Task: estimate the HSE result for Si on Sn's site in rutile SnO2 (P42/mnm) (charge +1, spin 1/2, about C2v symmetry).
Answer: total spin population on the O atoms 1.02 electrons, total spin population on the Si atoms -0.01 electrons and total spin population on the Sn atoms -0.02 electrons

Q: What does LAK on r2SCAN geometries give for a Ga atom (bonded to 4 O; 2.73 Å from the defect) at interstitial H (charge +1; as a hydroxyl; nearest metals Zn at 2.3 Å, Ga at 2.4 Å, Ga at 2.7 Å, Zn at 2.8 Å and Zn at 3.2 Å) in amorphous mixed oxide of indium, gallium and zinc in the atomic proportions 1:1:4 (remark: such values missed their lab check; a learned potential made the glass; includes a lasting rearrangement of the glass)?
A: The NQCC C_Q for Ga-71 is 32.7 MHz.

Q: What does r2SCAN on r2SCAN+rVV10 geometries give for a surface N atom (bonded to 5 Ti, and to Ta of the adsorbate; 0.2 Å above the adsorbate-free surface's top heavy atom) beside intact adsorbed Ta(NMe2)5 on bare (100) face of TiN (adsorbate coverage of 0.86 per nm²)?
A: The Bader effective charge of nitrogen in the ground state is -1.91 e and the Q_Bader of N (final state, incl. core-hole charge) is -1.58 e.

Q: What does HSE give for substitutional nitrogen on the arsenic site in zinc-blende indium arsenide (remark: this method missed its lab check)?
A: The sole stable charge state is 0.00 e.

Q: What does transition-state theory on ωB97M(2)//PBE0-D3(BJ) give for the gas-phase reaction Be(NEtMe)2 → Be(NHMe)(NEtMe) + C2H4 (remark: not checked against measurements)?
A: The base-10 logarithm of the high-pressure limiting rate constant (in s⁻¹) at 200 °C is -19.2, the base-10 logarithm of the high-pressure limiting rate constant (in s⁻¹) at 300 °C is -13.4 and the base-10 logarithm of the high-pressure limiting rate constant (in s⁻¹) at 400 °C is -9.3.

Task: estimate the r2SCAN+rVV10 result for wurtzite AlN alloyed with Lu at 16.7% of the cation sites ((0001) epitaxial film, -1% biaxial strain, alloy modeled by one Al40Lu8N48 SQS).
Answer: volume/cation 22.21 Å^3, lattice constant ratio (c/a) 1.603, mean dimensionless internal parameter, u 0.3828 and σ_∥ (mean in-plane stress, tensile positive) -3.9 GPa

Task: estimate the PW6B95-D3(BJ)//ωB97X-D3(BJ) result for the reactant-side complex along the gas-phase abstraction path from IrCl3 + SiH3 to IrCl2 + SiH3Cl (on the quartet potential energy surface) (remark: not checked against measurements; strong spin-orbit coupling is left out).
Answer: H − H(separated reactants) at 298 K -207.6 kJ mol⁻¹

Q: What does LC-ωPBE-D3(BJ)/SMD//B3LYP-D4 give for the aqueous oxidation of the Si-H bond of Si(NH2)3-H (a cluster model of hydrogen-rich nitride or polysilazane) by peracetic acid (with 3 extra water molecules treated explicitly, 1 mol L⁻¹ etchant, oxidation via a multistep mechanism) (remark: this method missed its lab check)?
A: The Gibbs free energy of the reactant complex relative to the separated reactants at 25 °C is 10.6 kJ mol⁻¹, the relative Gibbs energy of the intermediate adduct (25 °C, separated reactants taken as zero) is -23.4 kJ mol⁻¹, the Gibbs free energy of TS2 (H–O bond formation, Si–H and O–O bond cleavage) relative to the separated reactants at 25 °C is 46.0 kJ mol⁻¹ and the G_rel of the product complex (25 °C, reference: infinitely separated reactants) is -532.9 kJ mol⁻¹.

Task: estimate the HISS result for F on O's site in amorphous Ga-Zn oxide (Ga:Zn = 1:5) (at an O site originally bonded to Ga at 1.81 Å, Zn at 1.86 Å, Zn at 1.92 Å, Fermi level at the conduction band minimum, against ½F2 and ½O2) (remark: a learned potential made the glass; not checked against measurements; one site in one model; the ion has left its site, so it's more like an interstitial near a neutral vacancy).
Answer: formation energy in charge state -1 -0.14 eV

Q: What does scalar-relativistic LDA give for the Be–Rh pair (neutral atoms, isolated) (lowest-energy state found, zero impact parameter, as a function of c.m. collision energy) (remark: not checked against measurements)?
A: The classical turning point at 1000 eV is 0.3554 Å and the classical turning point at 3000 eV is 0.2179 Å.

Q: What does ωB97X-D3(BJ) give for gaseous MgCp(SH)⁺ (doublet, cation of: (cyclopentadienyl)(sulfanyl)magnesium)?
A: The net atomic charge of magnesium in the Hirshfeld scheme is 0.62 e, the Hirshfeld partial charge on the cyclopentadienyl (Cp) ligand is 0.58 e, the SH group Hirshfeld charge is -0.20 e, the unpaired spin population on magnesium from Hirshfeld analysis is 0.05, the sum of Hirshfeld atomic spin populations over the Cp ligand is 0.92 and the Hirshfeld spin population on the sulfanyl ligand is 0.03.

Task: estimate the r²SCAN result for a pair made of substitutional silicon on the hafnium site and substitutional carbon on the oxygen site in monoclinic hafnium oxide (P21/c, no. 14) (charge +3, at a 3-fold site of O, C1 symmetry, local vibrational mode: the 2nd highest of 2, mainly a stretch of O-C) (remark: its lab check passed, but had no case like this).
Answer: harmonic vibrational wavenumber 1065 cm⁻¹, harmonic wavenumber ν̃ with the defect's carbon-12 atom replaced by carbon-13 1038 cm⁻¹, ω_harm (defect ²⁸Si → ³⁰Si) 1064 cm⁻¹ and ω_harm (¹⁶O→¹⁸O, one O at 1.39 Å from defect C) 1052 cm⁻¹

Task: estimate the r2SCAN on r2SCAN+rVV10 geometries result for an unsupported 6-cation-layer (001) slab cleaved from ferroelectric o-HfO2 (Pca21) (polar c axis, 1×2 cell, 2 OH⁻ on the P+ face and 2 H⁺ on the P− face, 2 Lu_Hf + 1 V_O per 52 Å² cell, Lu in the outermost cation layer of the P+ face) (remark: not checked against measurements; includes a lasting rearrangement of the host).
Answer: solution energy (taking up bixbyite Lu2O3 and giving off monoclinic HfO2) -0.057 eV per Lu

Task: estimate the DD-PBE0 on HSE06 geometries result for a pair made of a missing carbon atom and substitutional oxygen on the carbon site in 4H-silicon carbide (4H host, one h and one k site of the C sublattice, -1 charge state, spin-1/2, near-Cs symmetry).
Answer: total spin population on the C atoms 0.32 electrons, total spin population on the O atoms 0.03 electrons and total spin population on the Si atoms 0.65 electrons

Q: What does one-shot HSE06 on r2SCAN+rVV10 orbitals and geometries give for a freestanding ZrO2 membrane with (010) faces and 6 cation layers, derived from the antipolar orthorhombic Pbca polymorph (orientation given for a 10.1 × 5.3 × 5.1 Å bulk cell, each surface carrying 2 adsorbed H2O per 51 Å²) (remark: the same calculation in r2SCAN+rVV10 missed its lab check)?
A: The surface energy σ (mean of both faces, relative to the crystal and free H2O at 0 K) is 0.38 J/m2 and the adsorption energy per H2O relative to the bare film (negative if favorable) is -1.862 eV.

Task: estimate the LAK on r2SCAN geometries result for an O atom (bonded to 2 Ga and 2 Zn; 2.44 Å from the defect) at an O vacancy holding one H (charge -1; as H on metal; the missing O was bonded to 3 Ga; nearest metals Ga at 1.8 Å, Ga at 2.0 Å, Ga at 2.3 Å, In at 2.8 Å and Ga at 2.9 Å) in amorphous mixed oxide of indium, gallium and zinc in the atomic proportions 1:4:1 (remark: such values missed their lab check; a learned potential made the glass; metals trap two of the electrons, and in HSE06 such forms are almost never as stable as charge +1; includes a lasting rearrangement of the glass).
Answer: NQCC C_Q for ¹⁷O -2.36 MHz

Task: estimate the HSE06 on r2SCAN geometries result for an excess Ru atom in non-crystalline Al2SiO5 (charge state -1, E_F at midgap, averaged over the lowest-energy site of each cell) (remark: not checked against measurements; a learned potential made the glass).
Answer: solution energy referenced to the isolated Ru atom -0.45 eV

Q: What does r2SCAN + T-matrix and Boltzmann transport give for substitutional arsenic on the gallium site in beta-gallium oxide (1 × 10²⁰ charge-neutral defects per cm³ on octahedral gallium sites, mean over crystal directions) (remark: this method missed its lab check)?
A: The lattice thermal conductivity κ_L at room temperature in the mass-only approximation for defect scattering is 18.7 W/(m·K) and the lattice thermal conductivity at room temperature with defect scattering from force-constant changes only is 16.7 W/(m·K).

Q: What does transition-state theory on r2SCAN+rVV10 give for the reaction Si-O + H2O → Si-OH + H-O of one molecule with one Si-O bond in amorphous SiO2 of ordinary density, built by bond switching (at one 1.6 Å bond picked as typical, with the attacked Si bonded to 4 O, and the leaving O to 2 Si at an angle of 156° to the bond) (remark: not checked against measurements; the glass is a bond-switching model; may be several orders of magnitude too high; no tunnelling or back reaction)?
A: The log10 rate coefficient (s⁻¹, molecule already at the bond, 25 °C) is -22.3 and the log₁₀ of the pseudo-first-order rate constant per bond in s⁻¹, in equilibrium with gas at 1 bar and 25 °C is -22.3.

Task: estimate the PBEsol on HSE06 geometries result for interstitial Sc in diamond cubic Si (Fd-3m) (charge +1, spin 1, about C3v symmetry, nucleus: Si with 4 Si at 2.32 to 2.35 Å, 4.83 Å from the atom with the most spin, mean of 3 alike) (remark: the ground state is unsure).
Answer: spin-up minus spin-down electron count in the atom's Voronoi cell 0.009 electrons

Q: What does r²SCAN give for polar orthorhombic (Pca21) Hf0.5Zr0.5O2 with Y on 6.25% of the cation sites and F on 3.12% of the anion sites (fully relaxed, single Hf15Zr15Y2O62F2 SQS) (remark: not checked against measurements)?
A: The calculated energy band gap (counting any defect levels) is 4.58 eV.

Task: estimate the scalar-relativistic r2SCAN result for the Cl–Kr pair (neutral atoms, isolated) (lowest electronic state found, classical scattering, repulsive part of the potential, Cl projectile on a stationary Kr target, lab-frame energy) (remark: not checked against measurements).
Answer: nuclear stopping cross section at 142 eV 244 eV Å², nuclear stopping cross section at 427 eV 427 eV Å², nuclear stopping cross section at 1423 eV 677 eV Å² and nuclear stopping cross section at 4269 eV 969 eV Å²

Task: estimate the r2SCAN+rVV10 on r2SCAN geometries result for an excess K atom in non-crystalline WO3 (charge state +1, E_F at midgap, averaged over the lowest-energy site of each cell) (remark: not checked against measurements; a learned potential made the glass).
Answer: incorporation energy with respect to bulk K -5.17 eV and solution energy referenced to the isolated K atom -6.09 eV

Task: estimate the r2SCAN+rVV10 on r2SCAN geometries result for (0001) cleavage through a layer of substitutional S on Ru sites in Ru (ruthenium) (P63/mmc, no. 194) (S coverage 3.95 atoms nm⁻² or 1 per 4 primitive 1×1 cells, no net cell charge, cleavage through a 2.13 Å interlayer gap) (remark: the same calculation in r2SCAN missed its lab check).
Answer: relaxed ΔW_sep per S atom (bulk-to-surface E_seg, negative if embrittling) -2.46 eV and relative change in relaxed cleavage energy compared with the pristine crystal -23.8 %